Calculated properties

Compound  Symmetry  Method  Magnetization M [μB per atom]
BHf2N  No. 63  r2SCAN meta-GGA  0.0
double perovskite BiLuO6Sr2  -  r2SCAN meta-GGA  0.0
Br2CrI4Mn2  No. 12  r2SCAN meta-GGA  0.0
GeRu7  No. 65  r2SCAN meta-GGA  0.0
CdMgS2  No. 115  r2SCAN meta-GGA  0.0
Co3Pd4  No. 12  r2SCAN meta-GGA  1.1
BCuRh  No. 43  r2SCAN meta-GGA  0.0
ThRu2Si2  I4/mmm  rev-vdW-DF2  0.0
α-Cu3O8V2  No. 2  r2SCAN+U  0.0
Ga2Ta  No. 63  r2SCAN meta-GGA  0.0
NOSn2Sr6  No. 225  r2SCAN meta-GGA  0.0
MgRu6Zr5  No. 71  r2SCAN meta-GGA  0.0